DFT results

[optB88-vdW//rev-vdW-DF2] splitting of Al(CH3)2Cl* into Al(CH3)Cl* and CH3* on the aluminum-terminated (100) face of RuAl already carrying 13.0 adsorbed fluorine atoms per square nanometer, 1.07 nm² cell (remark: the same calculation in rev-vdW-DF2 missed its lab check on clean surfaces' barriers; the surface itself rearranges; the layer rearranges into a higher form than its reference, and a lower one may exist; an adsorbed state may be short-lived; the barrier may be too high, as the path starts above the reactants' lowest state): activation barrier from the adsorbed reactant = 0.86 eV
[rev-vdW-DF2] surface reaction MoOCl4_ads → MoCl4_ads + O_ads on Mo(110) with 5.3 × 10¹⁴ cm⁻² of preadsorbed CO, 1.12 nm² cell (remark: this method missed its lab check on clean surfaces' barriers; a pose with a barely broken bond is lower; an adsorbed state may be short-lived; it may split as it lands; the saddle has no imaginary mode on a rigid slab; the layer rearranges into a higher form than its reference, and a lower one may exist; further bonds break past the saddle): activation barrier from the adsorbed reactant = 0.00 eV
[r2SCAN+rVV10//rev-vdW-DF2] the reaction CH3CH2OH* → CH3CHOH* + H* on Ru(0001) precovered with 2.0 CH2CHCHCH2 per nm², 1.02 nm² cell (remark: the same calculation in rev-vdW-DF2 missed its lab check on clean surfaces' barriers): activation barrier from the adsorbed reactant = 0.70 eV, reverse activation barrier from the separately adsorbed products = 1.00 eV
[RPBE//rev-vdW-DF2] reaction NiCp(NO)* → Ni(Cp)* + NO* on Al/Ni-terminated NiAl(110) precovered with 10.7 H per nm², 0.94 nm² cell (remark: the layer rearranges into a higher form than its reference, and a lower one may exist; the barrier may be too high, as the path starts above the reactants' lowest state): activation barrier from the adsorbed reactant = 1.03 eV
[r2SCAN+rVV10//rev-vdW-DF2] the reaction IrO(Cp)* → IrO* + (Cp)* on Ir(100) (remark: the same calculation in rev-vdW-DF2 missed its lab check; an adsorbate's ring lies on the surface, and has nearly left its metal): activation barrier from the adsorbed reactant = 0.19 eV
[r2SCAN+rVV10//rev-vdW-DF2] reaction N2H4* → 2 NH2* on Rh(211) precovered with 1.7 (MeCp) per nm², 1.78 nm² cell (remark: the same calculation in rev-vdW-DF2 missed its lab check on clean surfaces' barriers; the layer has a lower arrangement that the search missed; the slab's lower magnetic state isn't used): activation barrier from the adsorbed reactant = 0.48 eV, reverse activation barrier from the separately adsorbed products = 2.87 eV
[RPBE//rev-vdW-DF2] elementary step SiH3N(CH3)2* → SiH2N(CH3)2* + H* on CoSi2(111) (Si termination) with PF3 pre-adsorbed at 1.8 per nm², 1.12 nm² cell (remark: the reactant is unbound in this method, so this means little): activation barrier from the adsorbed reactant = 0.50 eV